Formula	Symmetry	Case	Method	Remark	Result
scandium rhodium silicide (ScRh2Si)	#139	neutral Sc antisite on the Rh site, periodic cell with 32 atoms	r2SCAN+SOC	-	N(E) within ~0.4 eV of EF 0.377 states/eV per atom
lanthanum ruthenium cobalt boride (LaRuCoB2)	#119	neutral B monovacancy, 25-atom host supercell, chemical potentials taken from the elemental phases	r²SCAN	-	formation energy E_f 2.72 eV
Se6TeTi2	#12	-	SevenNet-0+D3(BJ) (machine-learned potential)	-	cell volume per atom 23.1 Å³ per atom
manganese bismuth oxide (MnBiO4)	-	(110) slab, roughly 8 angstroms thick, using the ordered phase's crystallographic axes, outermost oxygen atoms replaced by selenium	HSE03	-	total magnetic moment per atom 0.56 Bohr magnetons per atom
V2CuGa	P21/m	(010) surface, 7.8 Å film	GGA-PBEsol	-	surface energy per unit area 2.16 J m⁻²
calcium manganese nickel oxide (Ca3MnNiO6)	#167	neutral Mn antisite on the Ni site, periodic cell with 44 atoms	evGW0@r2SCAN	not the ground state	calculated maximum gap around the Fermi energy 4.125 eV; calculated gap between the highest occupied and lowest unoccupied levels 4.125 eV
MgRhSi2	Cmcm	(010) surface, 8.9 Å film	HSE	-	calculated band-gap energy 0.00 eV
aluminum vanadium oxide (Al2VO5)	#63	(001) face, 4.8 Å thick film	GGA-PBEsol	-	total magnetic moment per atom 0.12 Bohr magnetons per atom
As2Bi3SbY6	#2	substitutional Ca on the Y site (next to 3 As and 3 Bi), 1 of 18 replaced	optB88-vdW	-	N(E) within ~0.4 eV of EF 0.207 states/eV per atom
Mg2S2SeZn	#36	substitutional Cu on the Zn site, 1 of 8 replaced	HSE	-	unit cell dimension a 12.04 angstrom; cell parameter along the b axis 7.001 angstrom; lattice parameter c 6.503 angstrom; average distance from the dopant site to its 4 nearest neighbors 2.384 angstrom; ΔV/V (per-atom volumes) -0.249 %
intermetallic Mn3Co	#225	-	HSE	-	calculated band-gap energy 0.00 eV
Pb4Se2SnTe3	#12	(010) face, 8.9 Å thick film	GGA-PBEsol	-	ionization potential 4.68 eV
Pt3S5Te	#8	-	rVV10	without LO-TO splitting	top zone-centre optical mode 328 cm-1
cesium vanadium iodide (CsVI3)	#194	(10-10) face, 13.8 Å thick film	r2SCAN+D3(BJ)-ATM	not the ground state	largest atomic spin magnetic moment 2.783 μ_B
intermetallic CaGa3Al	#107	(100) face, 8.6 Å thick film	PET-OMat-S (machine-learned potential)	-	surface energy per unit area 0.61 J m⁻²
Pd8Au2Te	C2/m	(110) surface, 7.8 Å film	HSE	-	calculated band-gap energy 0.00 eV
Cd2PbSTe2	#156	(11-20) face, 11.7 Å thick film	TASK	-	ionization potential 5.22 eV
La2Ti2O7 (lanthanum dititanate)	#12	neutral O monovacancy (site 1 of 3), 33-atom host supercell, chemical potentials taken from the elemental phases	GGA-PBEsol	-	formation energy E_f 5.98 eV
MnNiF6	R-3	Mg substituting for Mn, 1 in 4	MVS	-	M_tot per cell 19 μ_B; largest atomic spin magnetic moment 3.044 μ_B
Fr2Na3Br5	C2/m	(100) surface, 13.2 Å film	r²SCAN	-	ionization potential 5.63 eV
ordered ZnTe0.5Se0.5	#26	-	GGA-PBEsol	-	average electron effective mass 0.09 m_e
intermetallic Ba2YAg3Bi4	#115	neutral Y antisite on the Ba site, periodic cell with 30 atoms	r2SCAN+SOC	-	N(E) within ~0.4 eV of EF 0.407 states/eV per atom
V6RhCu	Pm-3	-	BEEF-vdW	-	N(E) within ~0.4 eV of EF 1.107 states/eV per atom
titanium lead oxide (Ti6Pb2O)	#164	(10-10) face, 20.6 Å thick film	HSE	doubtful: it includes the strain energy of another functional's geometry	surface energy per unit area 1.39 J m⁻²
S2Sn6Te7	#1	-	r2SCAN+rVV10	-	enthalpy of formation -0.27 eV per atom
Mg2InN	P63/mmc	(11-20) surface, 4.8 Å film	HSE	-	work function φ 4.04 eV
Nb2S6Se4Sn3	#8	-	rVV10	-	cell volume per atom 24.6 Å³ per atom
CuGaCl2I2	P1	Te substituting for Cl (site 1 of 2), 1 in 12	DD-r2SCANH	-	calculated gap between the highest occupied and lowest unoccupied levels 2.796 eV; M_tot per cell 1 μ_B; largest atomic spin magnetic moment 0.586 μ_B
Mn3N2	P4/mmm	Fe substituting for Mn (5-fold site), 1 in 24	HSEsol	-	M_tot per cell 0.990 μ_B; largest atomic spin magnetic moment 3.861 μ_B
platinum germanide (Pt2Ge)	#139	substitutional Al on the Ge site, 1 of 8 replaced	GGA-PBEsol	-	N(E) within ~0.4 eV of EF 0.287 states/eV per atom
Cu2Sb2Se5	-	neutral Sb monovacancy in a sheet, periodic cell with 36 atoms	HISS	doubtful	work function φ 6.11 eV
WRh2Cu	-	(100) film, about 8 Å thick ({110} on the underlying tetragonal axes), with Ni for the outermost Cu	PBEsol+DMFT	-	largest screened d-shell local moment in the paramagnetic phase 0.209 μ_B; instantaneous d-shell moment (maximum over sites) 1.246 μ_B; quasiparticle mass enhancement factor m*/mb 1.183